- W2SeTe3 [No. 12]: rev-vdW-DF2 energy relative to the Imm2 order with 36% unlike pairs -1.480 meV/atom